Compound; Symmetry; System; Method; Result
NbCo2Ga; P4/mmm; -; MACE-MPA-0 (machine-learned potential); "shear modulus (VRH average) 69.41 GPa; Young's modulus E in the Hill approximation 184.8 GPa; C11 252.7 GPa; C12 129.7 GPa; C13 156.2 GPa; C33 254.0 GPa"
ordered Ge0.25Si0.75; P3m1, #156; -; DFT (PBEsol); "shear modulus (VRH average) 58.63 GPa; Young's modulus E in the Hill approximation 143.8 GPa; C11 175.8 GPa; C12 50.55 GPa; C13 33.42 GPa"
LT-TiPtGe; -; P = 6 GPa; PET-OMAD-S (machine-learned potential); "shear modulus (VRH average) 62.84 GPa; Young's modulus E in the Hill approximation 169.9 GPa; C11 245.4 GPa; C12 163.5 GPa; C44 83.71 GPa; ν_VRH 0.352"
ordered Sc0.5Ga0.5N; R-3m, #166; (0001) biaxial strain, ε = -0.5%; DFT (PBEsol); "shear modulus (VRH average) 110.5 GPa; Young's modulus E in the Hill approximation 285.2 GPa; C11 443.6 GPa; C12 144.4 GPa; C13 107.1 GPa"
BeHgZnTe3; P3m1; -; PET-OMAD-S (machine-learned potential); "shear modulus (VRH average) 17.81 GPa; Young's modulus E in the Hill approximation 47.47 GPa; C11 71.04 GPa; C12 30.97 GPa; C13 32.33 GPa; C33 96.93 GPa"
B2AsN; P-4m2, #115; -; DFT (PBEsol); "shear modulus (VRH average) 177.3 GPa; Young's modulus E in the Hill approximation 413.5 GPa; C11 443.9 GPa; C12 50.34 GPa; C13 105.7 GPa; C33 447.3 GPa"
VWC; I-4m2, #119; -; PET-MAD-S 1.6 (machine-learned potential); "shear modulus (VRH average) 104.7 GPa; Young's modulus E in the Hill approximation 275.8 GPa; C11 492.6 GPa; C12 179.1 GPa; C13 151.4 GPa; C33 351.7 GPa"
In2GaP2As; I-4m2, #119; -; PET-OMAD-S (machine-learned potential); "shear modulus (VRH average) 31.03 GPa; Young's modulus E in the Hill approximation 80.23 GPa; C11 113.4 GPa; C12 28.55 GPa; C13 50.68 GPa; C33 94.26 GPa"